Computed values

cubic NaReO$_3$ (Pm$\bar{3}$m) | r2SCAN+rVV10 | V/N 11 Å^3/atom
orthorhombic Ba$_4$AlSi$_3$ (Amm2) | r2SCAN meta-GGA | ρ$_{calc}$ 4.12 g cm⁻³ | formation energy with respect to competing phases 20 meV atom⁻¹ | E$_{coh}$ 3.68 eV per atom | DOS at E$_F$ 0.43 per eV per atom
Ta4WTe2 (I4/mmm) | r2SCAN+rVV10 | heat of formation -0.2 eV per atom
rhombohedral Na$_2$YInO$_4$ (R$\bar{3}$m) | r2SCAN+rVV10 | heat of formation -2.5 eV per atom